Compound & Symmetry & System & Functional & Result \\
\hline
YCr5Fe7 & Imm2 & +2% biaxial strain in the (001) plane, other dimensions held & DFT-PBEsol & average nearest-neighbour interatomic distance 2.351 Å; shortest Cr–neighbor distance in the first coordination shell 2.159 Å; first-shell Cr bond distance (max.) 2.653 Å \\
Mn2ScInO6 & P-3m1 & -3.6% equibiaxial strain in (0001), other strain components zero & DFT-PBEsol & average nearest-neighbour interatomic distance 1.921 Å; shortest O–neighbor distance in the first coordination shell 1.865 Å; first-shell O bond distance (max.) 1.893 Å \\
Cu2SSe & P4mm & - & rev-vdW-DF2 & average nearest-neighbour interatomic distance 2.340 Å; lattice parameter a 3.720 Å; average distance from the Cu site to its 8 nearest neighbors 2.502 Å \\
In5GaAs6 & Pm & +1.5% biaxial strain in the (010) plane, other dimensions held & DFT-PBE & average nearest-neighbour interatomic distance 2.640 Å; shortest Ga–neighbor distance in the first coordination shell 2.545 Å; first-shell Ga bond distance (max.) 2.593 Å \\